Calculated properties

With r2SCAN+rVV10, we obtain for K$_{4}$CdCl$_{6}$ (space group No. 167) a C11 of 34.6 GPa, a C12 of 14.9 GPa, a C13 of 13.1 GPa, a C33 of 42.7 GPa, a C44 of 13.6 GPa and a C14 of 0.6 GPa.
With r²SCAN, we obtain for CaAgAl (space group Imma) a C44 of 40.3 GPa, a C55 of 42.5 GPa and a C66 of 31.8 GPa.
With r2SCAN+U+rVV10, we obtain for WK2Br2Cl4 (space group No. 87) a C11 of 35.2 GPa, a C12 of 6.1 GPa, a C13 of 11.7 GPa, a C33 of 33.2 GPa, a C44 of 7.7 GPa and a C66 of 5.6 GPa.
Calculations on Nd4S3Br6 (space group C2/c) with r2SCAN+rVV10 yield a C46 of 1.0 GPa.
With r²SCAN, we obtain for LaMo2B6 (space group Immm) a C11 of 408 GPa, a C12 of 169 GPa, a C13 of 84.7 GPa, a C22 of 381 GPa, a C23 of 188 GPa and a C33 of 463 GPa.
With r2SCAN+rVV10, we obtain for C$_{24}$H$_{24}$CoN$_{6}$O$_{4}$ (space group No. 2) a C11 of 37.1 GPa, a C12 of 24.4 GPa, a C13 of 17.4 GPa, a C22 of 49.3 GPa, a C23 of 18.5 GPa and a C33 of 35.6 GPa.
With r²SCAN, we obtain for BaNi$_{3}$Zn$_{2}$ (space group No. 191) a C11 of 142 GPa, a C12 of 59.3 GPa, a C13 of 70.3 GPa, a C33 of 179 GPa and a C44 of 48.0 GPa.
With r²SCAN, we obtain for Sc$_{4}$MgRu$_{3}$ (space group No. 123) a C11 of 213 GPa, a C12 of 63.3 GPa, a C13 of 57.3 GPa, a C33 of 111 GPa, a C44 of 42.3 GPa and a C66 of 36.1 GPa.
Calculations on YMg$_{14}$Al (space group No. 38) with r²SCAN yield a C11 of 83.9 GPa, a C12 of 17.0 GPa, a C13 of 22.2 GPa, a C22 of 82.6 GPa, a C23 of 30.3 GPa and a C33 of 70.8 GPa.
With r²SCAN, we obtain for CaPd$_{4}$Ge$_{2}$ (space group No. 136) a C11 of 158 GPa, a C12 of 107 GPa, a C13 of 115 GPa, a C33 of 180 GPa, a C44 of 53.0 GPa and a C66 of 47.1 GPa.
With r²SCAN, we obtain for SmRu$_{4}$B$_{4}$ (space group No. 142) a C11 of 433 GPa, a C12 of 150 GPa, a C13 of 176 GPa, a C33 of 418 GPa, a C44 of 118 GPa and a C66 of 93.2 GPa.
Calculations on Mg$_{2}$Zn$_{2}$Ga$_{7}$ (space group No. 12) with r²SCAN yield a C44 of 13.8 GPa, a C55 of 19.3 GPa, a C66 of 13.2 GPa, a C15 of -5.5 GPa, a C25 of 0.3 GPa and a C35 of 0.3 GPa.